DFT results

## MgSc2O (space group R3m, No. 160)
PBEsol results
min. optical phonon freq. at Γ (imag. as negative): 112.2 1/cm